First-principles data

At the GW (G₀W₀@PBE) level, CuAu-ordered Ga$_{2}$PAs (+1% uniaxial strain along [001]) shows a theoretical smallest direct gap of 1.613 eV. In experiments on GaP0.5As0.5 (alloy, F-43m), the smallest direct gap is 2.04 eV (polycrystal, 1e+17 carriers per cm³, 300 K, electroreflectance).
At the rev-vdW-DF2 level, SnZnO2 in Cmc21 (at 1 GPa) shows a density of 6.595 g/cm³, a mean distance to the nearest neighbour of 2.038 Å and a mean distance from the Zn site to its 2 nearest neighbours of 2.033 Å.
At the PBE+rVV10L level, ZrNiSi$_{2}$ in Pmn2$_{1}$ (+0.8% biaxial strain in the (001) plane) shows a density of states within about 0.2 eV of the Fermi level of 0.288 states/eV per atom.
At the DFT-PBE level, K$_{2}$AgVTe$_{4}$ in Fddd shows a volume of 36 Å³ per atom.
According to DFT-PBE, zinc-blende cadmium(II) sulfide in F$\bar{4}$3m (remark: doubtful) has a mean electronic relative permittivity of 6.373 and a long-wavelength refractive index (mean over directions) of 2.525. In experiments on CdS (F-43m), the electronic permittivity is 5.27 (zincblende) and the refractive index is 2.5 (hawleyite, at 589 nm).
At the rVV10 level, Hf$_{2}$CS$_{2}$ in I4/mmm shows a formation energy of -0.9 eV per atom.
According to DFT (LDA), BaIn$_{4}$Ge$_{3}$ in P4/mmm has a density of states within about 0.2 eV of the Fermi level of 0.448 states/eV per atom.
According to DFT-PBE, zinc-blende SnSi (Pmm2 order with 100% unlike pairs) has a volume of 28 Å³ per atom.